First-principles data

We ran r2SCAN with spin–orbit coupling on tetragonal LaC2 (I4/mmm) (r2SCAN structure) and found that its ballistic conductance per area (across the (001) plane) is 0.696 ×10¹⁵ S/m², its ballistic conductance per area (across the (100) plane) is 0.551 ×10¹⁵ S/m², its ballistic conductance per area (across the (110) plane) is 0.515 ×10¹⁵ S/m², its ballistic conductance per area (across the (101) plane) is 0.593 ×10¹⁵ S/m² and its ballistic conductance per area (across the (111) plane) is 0.548 ×10¹⁵ S/m².

When pyrite-type rhodium ditelluride (at the r2SCAN equilibrium geometry) is calculated with r²SCAN, the ballistic conductance per area (across the (001) plane) is 0.499 ×10¹⁵ S/m², the ballistic conductance per area (across the (110) plane) is 0.508 ×10¹⁵ S/m² and the ballistic conductance per area (across the (111) plane) is 0.495 ×10¹⁵ S/m².

We ran HSE06 on Y2Ir3Ge5 (Ibam, No. 72) (r2SCAN cell and atomic positions, with b > a > c) and found that its ballistic conductance per area (across the (001) plane) is 0.246 ×10¹⁵ S/m², its ballistic conductance per area (across the (100) plane) is 0.221 ×10¹⁵ S/m², its ballistic conductance per area (across the (010) plane) is 0.259 ×10¹⁵ S/m², its ballistic conductance per area (across the (110) plane) is 0.254 ×10¹⁵ S/m², its ballistic conductance per area (across the (101) plane) is 0.242 ×10¹⁵ S/m² and its ballistic conductance per area (across the (011) plane) is 0.252 ×10¹⁵ S/m².

We ran r²SCAN on antiperovskite Y3TlC (at the r2SCAN equilibrium geometry) (remark: its Fermi surface is small, so slight doping could change this greatly) and found that its ballistic conductance per area (across the (001) plane) is 0.0213 ×10¹⁵ S/m², its ballistic conductance per area (across the (110) plane) is 0.0192 ×10¹⁵ S/m² and its ballistic conductance per area (across the (111) plane) is 0.0196 ×10¹⁵ S/m².

When ZrIrSn (P-62m, No. 189) (at the r2SCAN equilibrium geometry) is calculated with LAK, the ballistic conductance per area (across the (0001) plane) is 0.359 ×10¹⁵ S/m², the ballistic conductance per area (across the (10-10) plane) is 0.0394 ×10¹⁵ S/m², the ballistic conductance per area (across the (11-20) plane) is 0.0396 ×10¹⁵ S/m² and the ballistic conductance per area (across the (10-11) plane) is 0.310 ×10¹⁵ S/m².

We ran PBEsol on LaNi2Al3 (Cmcm, No. 63) (r²SCAN geometry, cell setting with c < b < a) and found that its ballistic conductance per area (across the (001) plane) is 0.379 ×10¹⁵ S/m², its ballistic conductance per area (across the (100) plane) is 0.459 ×10¹⁵ S/m², its ballistic conductance per area (across the (010) plane) is 0.385 ×10¹⁵ S/m², its ballistic conductance per area (across the (110) plane) is 0.419 ×10¹⁵ S/m², its ballistic conductance per area (across the (101) plane) is 0.394 ×10¹⁵ S/m² and its ballistic conductance per area (across the (011) plane) is 0.361 ×10¹⁵ S/m².

When In4PbBi3 (I4/mcm, No. 140) (at the r2SCAN equilibrium geometry) is calculated with PBEsol (remark: without dispersion, so weakly bound layers or chains may lie too far apart), the ballistic conductance per area (across the (001) plane) is 0.199 ×10¹⁵ S/m², the ballistic conductance per area (across the (100) plane) is 0.388 ×10¹⁵ S/m², the ballistic conductance per area (across the (110) plane) is 0.368 ×10¹⁵ S/m², the ballistic conductance per area (across the (101) plane) is 0.348 ×10¹⁵ S/m² and the ballistic conductance per area (across the (111) plane) is 0.350 ×10¹⁵ S/m².

We ran r²SCAN on L21 Ni2TiSn (at the r2SCAN equilibrium geometry) (remark: the lattice has imaginary phonons at 295 K in one or more functionals) and found that its ballistic conductance per area (across the (001) plane) is 0.563 ×10¹⁵ S/m², its ballistic conductance per area (across the (110) plane) is 0.578 ×10¹⁵ S/m² and its ballistic conductance per area (across the (111) plane) is 0.602 ×10¹⁵ S/m².

We ran HSE06 on TaIrSi (Pnma) (r2SCAN structure, axes b < a < c) and found that its ballistic conductance per area (across the (001) plane) is 0.128 ×10¹⁵ S/m², its ballistic conductance per area (across the (100) plane) is 0.137 ×10¹⁵ S/m², its ballistic conductance per area (across the (010) plane) is 0.179 ×10¹⁵ S/m², its ballistic conductance per area (across the (110) plane) is 0.167 ×10¹⁵ S/m², its ballistic conductance per area (across the (101) plane) is 0.138 ×10¹⁵ S/m² and its ballistic conductance per area (across the (011) plane) is 0.171 ×10¹⁵ S/m².

We ran PBEsol on CdPd3O4 (Pm-3n, No. 223) (at the r2SCAN equilibrium geometry) (remark: it has a gap, or nearly one, in some functional, so may be no metal) and found that its ballistic conductance per area (across the (001) plane) is 0.0921 ×10¹⁵ S/m², its ballistic conductance per area (across the (110) plane) is 0.0949 ×10¹⁵ S/m² and its ballistic conductance per area (across the (111) plane) is 0.0961 ×10¹⁵ S/m².

We ran HSE06 on YNiAl3 (Pnma, No. 62) (crystal structure from r2SCAN, cell edges b, a, c in order of increasing length) and found that its ballistic conductance per area (across the (001) plane) is 0.227 ×10¹⁵ S/m², its ballistic conductance per area (across the (100) plane) is 0.280 ×10¹⁵ S/m², its ballistic conductance per area (across the (010) plane) is 0.593 ×10¹⁵ S/m², its ballistic conductance per area (across the (110) plane) is 0.545 ×10¹⁵ S/m², its ballistic conductance per area (across the (101) plane) is 0.273 ×10¹⁵ S/m² and its ballistic conductance per area (across the (011) plane) is 0.563 ×10¹⁵ S/m².

We ran HSE06 on Nb3Au2 (I4/mmm, No. 139) (at the r2SCAN equilibrium geometry) and found that its ballistic conductance per area (across the (001) plane) is 0.427 ×10¹⁵ S/m², its ballistic conductance per area (across the (100) plane) is 0.632 ×10¹⁵ S/m², its ballistic conductance per area (across the (110) plane) is 0.622 ×10¹⁵ S/m², its ballistic conductance per area (across the (101) plane) is 0.626 ×10¹⁵ S/m² and its ballistic conductance per area (across the (111) plane) is 0.620 ×10¹⁵ S/m².

We ran HSE06 on B19 AuCd (Pmma, No. 51) (crystal structure from r2SCAN, cell edges b, a, c in order of increasing length) and found that its ballistic conductance per area (across the (001) plane) is 0.761 ×10¹⁵ S/m², its ballistic conductance per area (across the (100) plane) is 0.799 ×10¹⁵ S/m², its ballistic conductance per area (across the (010) plane) is 0.808 ×10¹⁵ S/m², its ballistic conductance per area (across the (110) plane) is 0.806 ×10¹⁵ S/m², its ballistic conductance per area (across the (101) plane) is 0.798 ×10¹⁵ S/m² and its ballistic conductance per area (across the (011) plane) is 0.783 ×10¹⁵ S/m².

When La2Ni2Zn (Immm, No. 71) (crystal structure from r²SCAN, cell edges a, b, c in order of increasing length) is calculated with HSE06, the ballistic conductance per area (across the (111) plane) is 0.447 ×10¹⁵ S/m².

We ran PBEsol on D019 MoIr3 (remark: not checked against measurements) and found that its ballistic conductance per area (across the (0001) plane) is 0.779 ×10¹⁵ S/m², its ballistic conductance per area (across the (10-10) plane) is 0.770 ×10¹⁵ S/m², its ballistic conductance per area (across the (11-20) plane) is 0.767 ×10¹⁵ S/m², its ballistic conductance per area (across the (10-11) plane) is 0.865 ×10¹⁵ S/m² and its ballistic conductance per area (mean over all planes) is 0.825 ×10¹⁵ S/m².

We ran r2SCAN with spin–orbit coupling on Li2CdPb (F-43m, No. 216) (at the r2SCAN equilibrium geometry) (remark: the lattice has imaginary phonons at 295 K in one or more functionals) and found that its ballistic conductance per area (across the (001) plane) is 0.118 ×10¹⁵ S/m², its ballistic conductance per area (across the (110) plane) is 0.121 ×10¹⁵ S/m² and its ballistic conductance per area (across the (111) plane) is 0.122 ×10¹⁵ S/m².

We ran r²SCAN on Na2Li5Sn4 (R-3m) (r2SCAN structure) and found that its ballistic conductance per area (across the (0001) plane) is 0.0480 ×10¹⁵ S/m², its ballistic conductance per area (across the (10-10) plane) is 0.258 ×10¹⁵ S/m², its ballistic conductance per area (across the (11-20) plane) is 0.259 ×10¹⁵ S/m² and its ballistic conductance per area (across the (10-11) plane) is 0.257 ×10¹⁵ S/m².

We ran r2SCAN with spin–orbit coupling on Li2MgPb (Fm-3m, No. 225) (at the r2SCAN equilibrium geometry) and found that its ballistic conductance per area (across the (001) plane) is 0.338 ×10¹⁵ S/m², its ballistic conductance per area (across the (110) plane) is 0.380 ×10¹⁵ S/m² and its ballistic conductance per area (across the (111) plane) is 0.393 ×10¹⁵ S/m².

When HfNiSi (Pnma, No. 62) (crystal structure from r2SCAN, cell edges b, a, c in order of increasing length) is calculated with r²SCAN, the ballistic conductance per area (across the (111) plane) is 0.0705 ×10¹⁵ S/m².

When δ-Ni2Al3 (P-3m1) is calculated with PBEsol (remark: not checked against measurements), the ballistic conductance per area (across the (0001) plane) is 0.453 ×10¹⁵ S/m², the ballistic conductance per area (across the (10-10) plane) is 0.597 ×10¹⁵ S/m², the ballistic conductance per area (across the (11-20) plane) is 0.590 ×10¹⁵ S/m², the ballistic conductance per area (across the (10-11) plane) is 0.568 ×10¹⁵ S/m² and the ballistic conductance per area (mean over all planes) is 0.557 ×10¹⁵ S/m².

When delta-Pd2Al3 (at the r2SCAN equilibrium geometry) is calculated with LAK, the ballistic conductance per area (across the (0001) plane) is 0.423 ×10¹⁵ S/m², the ballistic conductance per area (across the (10-10) plane) is 0.540 ×10¹⁵ S/m², the ballistic conductance per area (across the (11-20) plane) is 0.533 ×10¹⁵ S/m² and the ballistic conductance per area (across the (10-11) plane) is 0.513 ×10¹⁵ S/m².

We ran LAK on hafnium triiodide (HfI3) (P63/mcm, No. 193) (at the r2SCAN equilibrium geometry) (remark: without dispersion, so weakly bound layers or chains may lie too far apart) and found that its ballistic conductance per area (across the (0001) plane) is 0.176 ×10¹⁵ S/m², its ballistic conductance per area (across the (10-10) plane) is 0.0399 ×10¹⁵ S/m², its ballistic conductance per area (across the (11-20) plane) is 0.0395 ×10¹⁵ S/m² and its ballistic conductance per area (across the (10-11) plane) is 0.137 ×10¹⁵ S/m².

When La4Rh3 (I-43d, No. 220) (at the r2SCAN equilibrium geometry) is calculated with r2SCAN with spin–orbit coupling, the ballistic conductance per area (across the (001) plane) is 0.286 ×10¹⁵ S/m², the ballistic conductance per area (across the (110) plane) is 0.287 ×10¹⁵ S/m² and the ballistic conductance per area (across the (111) plane) is 0.282 ×10¹⁵ S/m².

We ran r²SCAN on La3Pd4Zn4 (Immm) (r2SCAN structure, axes a < b < c) and found that its ballistic conductance per area (across the (111) plane) is 0.488 ×10¹⁵ S/m².

We ran PBEsol on Ru5Si3 (Pbam, No. 55) (r2SCAN cell and atomic positions, with b > a > c) and found that its ballistic conductance per area (across the (001) plane) is 0.642 ×10¹⁵ S/m², its ballistic conductance per area (across the (100) plane) is 0.426 ×10¹⁵ S/m², its ballistic conductance per area (across the (010) plane) is 0.395 ×10¹⁵ S/m², its ballistic conductance per area (across the (110) plane) is 0.416 ×10¹⁵ S/m², its ballistic conductance per area (across the (101) plane) is 0.588 ×10¹⁵ S/m² and its ballistic conductance per area (across the (011) plane) is 0.618 ×10¹⁵ S/m².

When AuAl (P21/m) is calculated with HSE06 (remark: not checked against measurements), the ballistic conductance per area (across the (111) plane) is 0.534 ×10¹⁵ S/m² and the ballistic conductance per area (mean over all planes) is 0.546 ×10¹⁵ S/m².

We ran HSE06 on LaAuGe (P63mc, No. 186) (at the r2SCAN equilibrium geometry) and found that its ballistic conductance per area (across the (0001) plane) is 0.0503 ×10¹⁵ S/m², its ballistic conductance per area (across the (10-10) plane) is 0.102 ×10¹⁵ S/m², its ballistic conductance per area (across the (11-20) plane) is 0.101 ×10¹⁵ S/m² and its ballistic conductance per area (across the (10-11) plane) is 0.0964 ×10¹⁵ S/m².

We ran LAK on RuAl6 (Cmcm, No. 63) (crystal structure from r2SCAN, cell edges b, a, c in order of increasing length) and found that its ballistic conductance per area (across the (111) plane) is 0.312 ×10¹⁵ S/m².

When tetragonal palladium oxide (P42/mmc, No. 131) (at the r2SCAN equilibrium geometry) is calculated with LAK (remark: it has a gap, or nearly one, in some functional, so may be no metal), the ballistic conductance per area (across the (001) plane) is 0.0661 ×10¹⁵ S/m², the ballistic conductance per area (across the (100) plane) is 0.0834 ×10¹⁵ S/m², the ballistic conductance per area (across the (110) plane) is 0.0859 ×10¹⁵ S/m², the ballistic conductance per area (across the (101) plane) is 0.0812 ×10¹⁵ S/m² and the ballistic conductance per area (across the (111) plane) is 0.0845 ×10¹⁵ S/m².

We ran r2SCAN with spin–orbit coupling on rock-salt tantalum carbide (Fm-3m, No. 225) (at the r2SCAN equilibrium geometry) and found that its ballistic conductance per area (across the (001) plane) is 0.938 ×10¹⁵ S/m², its ballistic conductance per area (across the (110) plane) is 1.07 ×10¹⁵ S/m² and its ballistic conductance per area (across the (111) plane) is 1.14 ×10¹⁵ S/m².

When PtCd (P4/mmm) (r2SCAN structure) is calculated with LAK, the ballistic conductance per area (across the (001) plane) is 0.753 ×10¹⁵ S/m², the ballistic conductance per area (across the (100) plane) is 0.660 ×10¹⁵ S/m², the ballistic conductance per area (across the (110) plane) is 0.604 ×10¹⁵ S/m², the ballistic conductance per area (across the (101) plane) is 0.671 ×10¹⁵ S/m² and the ballistic conductance per area (across the (111) plane) is 0.645 ×10¹⁵ S/m².

When CsCl-type LiHg (at the r2SCAN equilibrium geometry) is calculated with LAK, the ballistic conductance per area (across the (001) plane) is 0.769 ×10¹⁵ S/m², the ballistic conductance per area (across the (110) plane) is 0.817 ×10¹⁵ S/m² and the ballistic conductance per area (across the (111) plane) is 0.865 ×10¹⁵ S/m².